First-principles data

r2SCAN + one-dimensional multiphonon theory with HSE06 coupling predicts that Cl on O's site in Cu2O (Pn-3m) (net spin 1 μB at charge 0 and 0 μB at charge -1, in a metastable form at charge -1) (remark: it has rearranged away from the named sites; one charge is never the lowest (negative U); near or past the s-wave limit, so it only shows fast capture; such values missed their lab check badly, and real capture can be far faster) has a σ$_n$ (direct multiphonon, 300 K, q = 0) of 5e-14 cm². DD-r2SCAN + one-dimensional multiphonon theory with HSE06 coupling gives Tc on Zr's site in monoclinic ZrO2 (P21/c) (net spin 1 μB at charge -4 and 0 μB at charge -5) (remark: one charge is never the lowest (negative U); the repulsion is overstated; such values missed their lab check badly, and real capture can be far faster) a σ$_n$ (direct multiphonon, 300 K, q = -4) of 2.8e-21 cm².